Calculated properties

According to DD-PBE0 on HSE06 geometries, a nearest-neighbor Fe_Ga–Ca_Ga pair in GaN (gallium mononitride) (charge 0, spin 2, about Cs symmetry, nucleus: Ga with 4 N at 1.94 to 1.96 Å, 3.21 Å from the atom with the most spin, mean of 2 alike) (remark: the isotropic part lacks core polarization) has an A_iso(⁶⁹Ga) of 10.3 MHz and an axial hyperfine coupling constant b of ⁶⁹Ga (with A∥ = a + 2b) of 1.55 MHz.
According to RPBE-D3(0) on r2SCAN+rVV10 geometries, one Cl atom on free-standing monolayer h-BN with a six-atom hole (one ring) whose 6 rim atoms each carry one H (at the transition state for passing through) has a total spin moment Ms of 1 μB.
At the r²SCAN level, a free-standing 1.43 nm thick (11-20) film of Cu2Al3 (P-3m1) (7 atomic layers, 300 K, current along [0001]) (remark: not checked against measurements) shows a ballistic conductance per unit width of 8.70 G₀/nm, a specific ballistic conductance Gb/A of 0.470 ×10¹⁵ S/m², a specific ballistic conductance (G/A) divided by its bulk value of 0.884 and a conductivity normalised by its bulk value at the same constant τ of 0.716.
At the r2SCAN+rVV10 level, a shorted capacitor of polar (Pca21) Hf0.5Zr0.5O2 (111) between Pt(111) electrodes (8 cation planes thick, ordered alloy, fcc Pt strained to fit the film, abrupt single-domain model, polarization counted from cubic fluorite) (remark: not checked against measurements; an electrode reconstructed) shows an out-of-plane polarization Pz of the film's central structure, evaluated at zero field with cubic fluorite as the reference of 31.8 μC cm⁻², a D-field in the middle of the film of 31.8 μC cm⁻² and a mid-film ε⊥ (vs. bulk clamped to the film's in-plane lattice) of 0.0 %.
At the LAK on r2SCAN geometries level, a Ga atom (bonded to 4 O; 3.28 Å from the defect) at interstitial H (charge -1; as H on metal; nearest metals Ga at 1.6 Å, Ga at 1.6 Å, Ga at 2.9 Å, Ga at 3.0 Å and Ga at 3.3 Å) in amorphous ternary oxide containing gallium and zinc in a mole ratio of 5 to 1 (remark: such values missed their lab check; a learned potential made the glass; usually not the lowest form at this charge) shows a C_Q (e²qQ/h) of ⁷¹Ga of 9.2 MHz.
According to HSE06, Ga vacancy near the pseudomorphic Al0.25Ga0.75N/GaN(0001) interface (d = 6.2 Å from interface 1 into GaN, (0001) Ga-face of GaN abutting Al0.25Ga0.75N, NN: 4 N) (remark: one site in one model; the defect moves or rebonds away from this site; this method missed its lab check) has a U_eff = E(q+1) + E(q−1) − 2E(q) at q = +3 of 0.80 eV.
According to r2SCAN+rVV10 on rev-vdW-DF2 geometries, an ordered monolayer of the alcohol C18H38O (R-OH → RO* + H*, R = octadecyl, H* on a surface anion) on bare tetragonal SrTiO3(001), SrO-ended (3.3 molecules per nm², 1 per cell) (remark: not checked against measurements) has a per-molecule reaction energy ΔEr (from the uncoated surface and gaseous reactant, ΔEr < 0 favorable) of -2.88 eV.
At the optB88-vdW//rev-vdW-DF2 level, the reaction WCl6* + H* → WCl5* + HCl* on Si-terminated tetragonal WSi2(112) precovered with 7.2 H per nm² (1.24 nm² cell) (remark: the same calculation in rev-vdW-DF2 missed its lab check on clean surfaces' barriers; the layer rearranges into a higher form than its reference, and a lower one may exist; the clean surface's value is doubtful) shows a change in transition-state energy from the clean surface, with both energies relative to the gas of 1.50 eV.
At the GGA-PBEsol level, La-substituted Pbca HfO2 (6.25% of cation sites) carrying both compensating (1.56%) and uncompensated (1.56%) vacancies on the O sublattice (fully relaxed, single Hf30La2O62 SQS) (remark: not checked against measurements) shows a min(apc, bpc, cpc) of 5.011 angstrom, a second-longest pseudocubic lattice parameter of 5.083 angstrom and a maximum pseudocubic lattice parameter of 5.243 angstrom.
According to RPBE ΔSCF on r2SCAN+rVV10 geometries, a C atom (bonded to 3 H and C; one of 2 alike) of intact adsorbed ZnEt2 on uncovered, distorted (100) face of TaN in its cubic phase (at a coverage of 0.65/nm²) (remark: not checked against measurements; the thin slab distorts; the surface is metastable, as it has a lower form; the slab is probably too thin, so it may be 0.4 eV off) has a C 1s core-level shift vs. C bonded to 3 H and C in gaseous DEZ (adsorbate-free surface work function added) of -1.66 eV.
According to HSE06, V_As near the HfO2/GaAs(110) interface (site 5.0 Å inside GaAs from interface 1, where the upper (110) face of GaAs meets HfO2, with 4 Ga nearest neighbours) (remark: one site in one model; one charge is only metastable; this method missed its lab check) has a vertical charge transition level above the GaAs VBM (charge +2 → +1) of 0.50 eV, a reorganization energy in the final charge state, q = +2 → +1 of 0.81 eV and a mass-weighted atomic displacement on charge capture or emission, ΔQ (+2/+1) of 13.1 amu^½ Å.
At the r2SCAN+rVV10 level, Al_W+V_S defect complex in free-standing 2H-WS2 single layer (remark: not checked against measurements) shows a formation energy when neutral (from fcc Al, bcc W and α-S) of 4.87 eV.
At the r2SCAN on a learned potential's geometries level, an additional B atom in a-Ti35Si22N43 (averaged over cells) (remark: a learned potential made the glass; too high, as those sites weren't relaxed in DFT) shows a median energy of metastable sites above the most stable site of 2.20 eV.
According to ωB97M-V//r2SCAN+rVV10, CO adsorbed on hydroxylated α-Al2O3(1-102), with 4.1 terminal OH and 4.1 bridging OH per nm² (0.82 intact molecules per nm²) (remark: not checked against measurements) has an adsorbate binding energy Eb (more negative = stronger binding) of -0.72 eV.
According to r2SCAN on HSE06 geometries, a nearest-neighbor Sc_Hf–Sc_Hf pair in baddeleyite-type hafnium(IV) oxide (charge -1, spin 1/2, about C1 symmetry, nucleus: Sc with 7 O at 2.06 to 2.26 Å, part of the defect, 2.14 Å from the atom with the most spin) (remark: not checked against measurements; this charge is never the stable one) has a CQ(⁴⁵Sc) of -4.27 MHz.
At the LAK on r2SCAN geometries level, a Ga atom (with a share of the trapped electrons; neighbours O at 1.86, 1.86 and 1.88 Å; nearest metal Ga at 2.39 Å; 2.31 Å from the defect) at interstitial H (charge -1; as a hydroxyl; nearest metals Ga at 2.3 Å, Ga at 2.5 Å, Ga at 2.6 Å, Zn at 2.6 Å and In at 2.6 Å) in amorphous indium gallium zinc oxide with an atomic ratio of In:Ga:Zn = 2:1:2 (remark: such values missed their lab check; a learned potential made the glass; metals trap two of the electrons, and in HSE06 such forms are almost never as stable as charge +1; includes a lasting rearrangement of the glass) shows a C_Q (e²qQ/h) of ⁷¹Ga of -20.9 MHz and a ηQ of 0.11.